Calculated properties

* MgPd₂ZnGa (space group P2₁/m): DFT (r2SCAN) E_form -0.56 eV atom⁻¹
* Ra3CeSe7 (space group Imm2): r2SCAN+rVV10 E_form -1.79 eV atom⁻¹